First-principles data

Q: What does r2SCAN+rVV10 give for CsZnScTe₃ (Cmcm)?
A: The me* is 0.80 m_0.